Simulation summary

Within HSE06, B on Si's site with added H near the interface of pseudomorphic Si0.75Ge0.25 on Si(001) (z = 0.7 Å into Si0.75Ge0.25, with z = 0 at interface 1) (remark: one site in one model; not checked against measurements) is found to have a H binding energy (positive if bound) relative to interstitial H 8.3 Å into Si0.75Ge0.25, Fermi level at the Si0.75Ge0.25 VBM of 0.88 eV, a binding energy (positive if bound) relative to interstitial H 8.3 Å into the Si0.75Ge0.25, Fermi level at mid-gap of Si0.75Ge0.25 of 0.88 eV and an energy gained by moving H from an interstitial site 8.3 Å into Si0.75Ge0.25 to the bound site, E_F at the conduction-band edge of Si0.75Ge0.25 of -0.03 eV.